Hf(NMe2)4 adsorbed on Ge(111), with one H on each top Ge atom, coverage 0.80 × 10¹⁴ cm⁻², molecular state; ωB97M-V//r2SCAN+rVV10 (remark: not checked against measurements); ΔE_ads (negative means binding) -0.73 eV
zinc-blende Si0.5Ge0.5, Se replacing Si, an ordered alloy, charge +1, spin 1/2, about Td symmetry, nucleus: Si with 4 Ge at 2.38 to 2.40 Å, 2.38 Å from the atom with the most spin, mean of 12 alike; r2SCAN on HSE06 geometries; net unpaired spin inside the atomic Voronoi polyhedron 0.008 electrons
cubic NbN (niobium mononitride) in Fm-3m, No. 225, under uniaxial compression along [111], all other stress components relaxed; r2SCAN meta-GGA (remark: in r2SCAN the structure is unstable, or nearly so, even before it's strained); lateral strain in the [1-10] direction at 0.8% axial compression 0.3 %; lateral strain in the [1-10] direction at 2% axial compression 0.8 %; lateral strain in the [1-10] direction at 4% axial compression 1.6 %; lateral strain in the [1-10] direction at 6% axial compression 2.3 %; lateral strain in the [1-10] direction at 8% axial compression 3.1 %; lateral strain in the [1-10] direction at 10% axial compression 4.0 %
4H-silicon carbide, vanadium replacing Si complexed with Mg replacing Si, 4H polytype, charge -2, spin 1/2, on the quasi-cubic site of Si and the quasi-cubic site of Si, about C1 symmetry, nucleus: Si with 4 C at 1.86 to 1.89 Å, 3.07 Å from the atom with the most spin, mean of 2 alike; HSE06 hybrid DFT (remark: the isotropic part lacks core polarization); isotropic part of the ²⁹Si hyperfine tensor -31.7 MHz; axial component b of the ²⁹Si hyperfine tensor (A∥ = a + 2b) -1.62 MHz
monoclinic zirconium oxide, La replacing Zr complexed with C replacing O, charge +3, at a 3-fold site of O, C1 symmetry, local vibrational mode: the highest of 3; PBEsol at r2SCAN's lattice (remark: its lab check passed, but had no case like this; the structure may be metastable in r2SCAN); ω_harm 1263 1/cm
α-cristobalite SiO2(101) with 4.9 single silanols per nm², band of the bend of OH bonded to Si (the lower in wavenumber of 2 such; one mode per cell) at the reacting site after the step Zn-O-H* + Hf(NMe2)4 → Zn-O-Hf(NMe2)3* + HNMe2 (earlier: ZnMe2 binds at O-H and loses Me as CH4, then H2O replaces the grafted group's Me with OH, releasing CH4), 1.6 nm² cell; DFT (PBEsol) (remark: not checked against measurements; the product may have lower forms); IIR per cell (E ⊥ surface) 6.3 km/mol
α-quartz GeO2 in P3121, Co migration by the interstitial mechanism, path: the lowest for long-range travel along one line, charge +2; r2SCAN meta-GGA (remark: a rival form or path lies close; the supercell may bias an open shell's anisotropy; not checked against measurements); slope of migration energy vs. tensile biaxial strain in the (001) plane -9 meV/%; (∂Em/∂ε)_min over orientations, uniaxial stress along [100], tension positive -24 meV/%; highest change in migration barrier per unit tensile strain over all orientations, uniaxial stress along [100] 36 meV/%
amorphous In-Ga-Zn-O (In:Ga:Zn = 2:1:3), O atom (bonded to 3 In and 1 Ga at 1.88 to 2.37 Å), quenched structure 4, no defects; HSE06 on r2SCAN geometries (remark: such values missed their lab check; a learned potential made the glass; the sign means little, as η is near 1); C_Q(¹⁷O) 2.17 MHz